Calculated properties

[scalar-relativistic PBE0] free pair of neutral sodium and lead atoms, most stable electronic state found, E = 0 for the dissociated atoms (remark: not checked against measurements; lacks spin-orbit coupling, which matters here): interaction energy (0.9 Å apart) = 186.4 eV, interaction energy (1 Å apart) = 120.5 eV, interaction energy (1.1 Å apart) = 77.73 eV, interaction energy (1.2 Å apart) = 50.76 eV, interaction energy (1.3 Å apart) = 33.70 eV, interaction energy (1.4 Å apart) = 22.75 eV
[scalar-relativistic PBE0] free pair of neutral aluminum and technetium atoms, most stable electronic state found, E = 0 for the dissociated atoms (remark: not checked against measurements): interaction energy (1.8 Å apart) = 0.677 eV, interaction energy (2 Å apart) = -1.372 eV, interaction energy (2.2 Å apart) = -2.046 eV
[scalar-relativistic r2SCAN] free pair of neutral barium and lead atoms, most stable electronic state found, E = 0 for the dissociated atoms (remark: not checked against measurements): interaction energy (0.9 Å apart) = 611.6 eV, interaction energy (1 Å apart) = 390.4 eV, interaction energy (1.1 Å apart) = 254.0 eV
[scalar-relativistic r2SCAN] free pair of neutral iron and selenium atoms, most stable electronic state found, E = 0 for the dissociated atoms (remark: not checked against measurements): interaction energy (2 Å apart) = -3.308 eV
[scalar-relativistic CCSD(T)] free pair of neutral molybdenum and indium atoms, most stable electronic state found, E = 0 for the dissociated atoms (remark: not checked against measurements): interaction energy (1.5 Å apart) = 31.17 eV, interaction energy (1.8 Å apart) = 8.924 eV, interaction energy (2 Å apart) = 3.585 eV, interaction energy (2.2 Å apart) = 0.937 eV, interaction energy (2.4 Å apart) = -0.253 eV, interaction energy (2.6 Å apart) = -0.930 eV
[scalar-relativistic ωB97M-V] free pair of neutral neon and cobalt atoms, most stable electronic state found, E = 0 for the dissociated atoms (remark: not checked against measurements): interaction energy (1.6 Å apart) = 2.920 eV, interaction energy (1.8 Å apart) = 1.459 eV, interaction energy (2 Å apart) = 0.844 eV, interaction energy (2.2 Å apart) = 0.515 eV, interaction energy (2.4 Å apart) = 0.307 eV, interaction energy (2.6 Å apart) = 0.175 eV
[scalar-relativistic PBE0] free pair of neutral nickel and arsenic atoms, most stable electronic state found, E = 0 for the dissociated atoms (remark: not checked against measurements): interaction energy (0.6 Å apart) = 807.0 eV, interaction energy (0.7 Å apart) = 467.7 eV, interaction energy (0.8 Å apart) = 277.3 eV, interaction energy (0.9 Å apart) = 164.8 eV, interaction energy (1 Å apart) = 96.79 eV, interaction energy (1.1 Å apart) = 57.49 eV
[scalar-relativistic PBE0] free pair of neutral cobalt and barium atoms, most stable electronic state found, E = 0 for the dissociated atoms (remark: not checked against measurements): interaction energy (2.2 Å apart) = -0.674 eV
[scalar-relativistic r2SCAN] an isolated pair of neutral K and Zr atoms, lowest electronic state found, relative to the separate atoms (remark: not checked against measurements; r2SCAN's free Zr atom has a configuration that isn't the lowest in CCSD(T)): interaction energy (2.8 Å apart) = -0.262 eV
[scalar-relativistic Hartree-Fock] free pair of neutral sulfur and bismuth atoms, most stable electronic state found, E = 0 for the dissociated atoms (remark: not checked against measurements; lacks spin-orbit coupling, which matters here): interaction energy (1.6 Å apart) = 14.47 eV, interaction energy (1.8 Å apart) = 4.845 eV, interaction energy (2 Å apart) = 0.828 eV, interaction energy (2.2 Å apart) = -0.515 eV
[scalar-relativistic ωB97M-V] an isolated pair of neutral Se and Hg atoms, lowest electronic state found, relative to the separate atoms (remark: not checked against measurements): interaction energy (0.8 Å apart) = 596.5 eV, interaction energy (0.9 Å apart) = 366.5 eV, interaction energy (1 Å apart) = 226.6 eV, interaction energy (1.1 Å apart) = 141.5 eV, interaction energy (1.2 Å apart) = 89.47 eV, interaction energy (1.3 Å apart) = 57.03 eV
[scalar-relativistic PBE0] an isolated pair of neutral Ca and Ba atoms, lowest electronic state found, relative to the separate atoms (remark: not checked against measurements): interaction energy (1.3 Å apart) = 64.17 eV, interaction energy (1.4 Å apart) = 46.30 eV, interaction energy (1.5 Å apart) = 33.44 eV, interaction energy (1.6 Å apart) = 24.27 eV, interaction energy (1.8 Å apart) = 12.81 eV, interaction energy (2 Å apart) = 6.785 eV
[scalar-relativistic LDA] free pair of neutral phosphorus and sulfur atoms, most stable electronic state found, E = 0 for the dissociated atoms (remark: not checked against measurements): interaction energy (0.125 Å apart) = 11978.1 eV, interaction energy (0.15 Å apart) = 8748.6 eV, interaction energy (0.2 Å apart) = 5058.8 eV, interaction energy (0.25 Å apart) = 3176.4 eV, interaction energy (0.3 Å apart) = 2145.5 eV, interaction energy (0.35 Å apart) = 1548.5 eV
[scalar-relativistic Hartree-Fock] free pair of neutral sodium and antimony atoms, most stable electronic state found, E = 0 for the dissociated atoms (remark: not checked against measurements): interaction energy (1.8 Å apart) = 6.357 eV, interaction energy (2 Å apart) = 3.455 eV, interaction energy (2.2 Å apart) = 1.679 eV, interaction energy (2.4 Å apart) = 0.560 eV, interaction energy (2.6 Å apart) = -0.014 eV
[scalar-relativistic MP2] free pair of neutral lanthanum and hafnium atoms, most stable electronic state found, E = 0 for the dissociated atoms (remark: not checked against measurements; lacks spin-orbit coupling, which matters here): interaction energy (1.1 Å apart) = 191.4 eV, interaction energy (1.2 Å apart) = 124.1 eV, interaction energy (1.3 Å apart) = 81.16 eV, interaction energy (1.4 Å apart) = 52.68 eV, interaction energy (1.5 Å apart) = 33.95 eV, interaction energy (1.6 Å apart) = 21.32 eV
[scalar-relativistic MP2] free pair of neutral nitrogen and potassium atoms, most stable electronic state found, E = 0 for the dissociated atoms (remark: not checked against measurements): interaction energy (1.4 Å apart) = 4.593 eV, interaction energy (1.5 Å apart) = 3.402 eV, interaction energy (1.6 Å apart) = 2.589 eV, interaction energy (1.8 Å apart) = 1.010 eV, interaction energy (2 Å apart) = -0.169 eV, interaction energy (2.2 Å apart) = -0.610 eV
[scalar-relativistic ωB97M-V] Rh–Rh pair (neutral atoms, isolated), most stable electronic state found, E = 0 for the dissociated atoms (remark: not checked against measurements): interaction energy (0.35 Å apart) = 8104.5 eV, interaction energy (0.4 Å apart) = 5553.9 eV, interaction energy (0.45 Å apart) = 3945.2 eV, interaction energy (0.5 Å apart) = 2900.7 eV, interaction energy (0.6 Å apart) = 1654.2 eV, interaction energy (0.7 Å apart) = 959.7 eV
[scalar-relativistic PBE0] free pair of neutral boron and silver atoms, most stable electronic state found, E = 0 for the dissociated atoms (remark: not checked against measurements): interaction energy (0.4 Å apart) = 922.5 eV, interaction energy (0.45 Å apart) = 672.6 eV, interaction energy (0.5 Å apart) = 504.0 eV, interaction energy (0.6 Å apart) = 295.5 eV, interaction energy (0.7 Å apart) = 170.4 eV, interaction energy (0.8 Å apart) = 98.11 eV
[scalar-relativistic Hartree-Fock] an isolated pair of neutral Mn and Zn atoms, lowest electronic state found, relative to the separate atoms (remark: not checked against measurements): interaction energy (1.2 Å apart) = 42.97 eV, interaction energy (1.3 Å apart) = 29.04 eV, interaction energy (1.4 Å apart) = 20.17 eV, interaction energy (1.5 Å apart) = 14.31 eV, interaction energy (1.6 Å apart) = 10.32 eV, interaction energy (1.8 Å apart) = 5.561 eV
[scalar-relativistic ωB97M-V] free pair of neutral lithium and gold atoms, most stable electronic state found, E = 0 for the dissociated atoms (remark: not checked against measurements): interaction energy (0.4 Å apart) = 745.8 eV, interaction energy (0.45 Å apart) = 534.8 eV, interaction energy (0.5 Å apart) = 391.5 eV, interaction energy (0.6 Å apart) = 221.7 eV, interaction energy (0.7 Å apart) = 132.5 eV, interaction energy (0.8 Å apart) = 81.64 eV
[scalar-relativistic MP2] free pair of neutral molybdenum and cadmium atoms, most stable electronic state found, E = 0 for the dissociated atoms (remark: not checked against measurements): interaction energy (0.9 Å apart) = 347.8 eV, interaction energy (1 Å apart) = 218.0 eV, interaction energy (1.1 Å apart) = 141.2 eV, interaction energy (1.2 Å apart) = 93.61 eV, interaction energy (1.3 Å apart) = 63.18 eV, interaction energy (1.4 Å apart) = 43.30 eV
[scalar-relativistic MP2] free pair of neutral zinc and platinum atoms, most stable electronic state found, E = 0 for the dissociated atoms (remark: not checked against measurements): interaction energy (0.9 Å apart) = 283.2 eV
[scalar-relativistic LDA] an isolated pair of neutral Fe and Rh atoms, lowest electronic state found, relative to the separate atoms (remark: not checked against measurements): interaction energy (1.2 Å apart) = 33.15 eV, interaction energy (1.3 Å apart) = 17.61 eV, interaction energy (1.4 Å apart) = 8.506 eV, interaction energy (1.5 Å apart) = 2.890 eV, interaction energy (1.6 Å apart) = -0.645 eV, interaction energy (1.8 Å apart) = -4.200 eV
[scalar-relativistic MP2] free pair of neutral potassium and nickel atoms, most stable electronic state found, E = 0 for the dissociated atoms (remark: not checked against measurements): interaction energy (0.5 Å apart) = 1014.5 eV, interaction energy (0.6 Å apart) = 539.4 eV, interaction energy (0.7 Å apart) = 293.3 eV, interaction energy (0.8 Å apart) = 168.4 eV, interaction energy (0.9 Å apart) = 101.4 eV, interaction energy (1 Å apart) = 62.52 eV
[scalar-relativistic Hartree-Fock] free pair of neutral cobalt and zinc atoms, most stable electronic state found, E = 0 for the dissociated atoms (remark: not checked against measurements): interaction energy (0.25 Å apart) = 8543.5 eV, interaction energy (0.3 Å apart) = 5537.4 eV, interaction energy (0.35 Å apart) = 3798.4 eV, interaction energy (0.4 Å apart) = 2583.2 eV, interaction energy (0.45 Å apart) = 1767.4 eV, interaction energy (0.5 Å apart) = 1241.4 eV
[scalar-relativistic Hartree-Fock] free pair of neutral aluminum and nickel atoms, most stable electronic state found, E = 0 for the dissociated atoms (remark: not checked against measurements): interaction energy (1.8 Å apart) = 3.244 eV, interaction energy (2 Å apart) = 1.942 eV
[scalar-relativistic MP2] free pair of neutral lithium and mercury atoms, most stable electronic state found, E = 0 for the dissociated atoms (remark: not checked against measurements): interaction energy (0.7 Å apart) = 146.4 eV, interaction energy (0.8 Å apart) = 93.56 eV, interaction energy (0.9 Å apart) = 60.85 eV, interaction energy (1 Å apart) = 40.16 eV, interaction energy (1.1 Å apart) = 27.00 eV, interaction energy (1.2 Å apart) = 18.52 eV
[scalar-relativistic MP2] free pair of neutral cobalt and hafnium atoms, most stable electronic state found, E = 0 for the dissociated atoms (remark: not checked against measurements): interaction energy (0.3 Å apart) = 10609.8 eV, interaction energy (0.35 Å apart) = 7019.7 eV, interaction energy (0.4 Å apart) = 4727.6 eV, interaction energy (0.8 Å apart) = 369.4 eV, interaction energy (0.9 Å apart) = 207.4 eV
[scalar-relativistic MP2] an isolated pair of neutral Be atoms, lowest electronic state found, relative to the separate atoms (remark: not checked against measurements): interaction energy (0.6 Å apart) = 42.87 eV, interaction energy (0.7 Å apart) = 29.36 eV, interaction energy (0.8 Å apart) = 21.40 eV, interaction energy (0.9 Å apart) = 16.08 eV, interaction energy (1 Å apart) = 12.11 eV, interaction energy (1.1 Å apart) = 9.000 eV
[scalar-relativistic CCSD(T)] an isolated pair of neutral Ar and Sc atoms, lowest electronic state found, relative to the separate atoms (remark: not checked against measurements): interaction energy (3 Å apart) = 0.209 eV, interaction energy (3.25 Å apart) = 0.122 eV, interaction energy (3.5 Å apart) = 0.065 eV
[scalar-relativistic MP2] an isolated pair of neutral Cu and Pb atoms, lowest electronic state found, relative to the separate atoms (remark: not checked against measurements): interaction energy (0.8 Å apart) = 509.7 eV, interaction energy (0.9 Å apart) = 315.8 eV
[scalar-relativistic Hartree-Fock] free pair of neutral yttrium and tantalum atoms, most stable electronic state found, E = 0 for the dissociated atoms (remark: not checked against measurements; lacks spin-orbit coupling, which matters here): interaction energy (1.8 Å apart) = 7.396 eV, interaction energy (2 Å apart) = 3.357 eV, interaction energy (2.2 Å apart) = 1.250 eV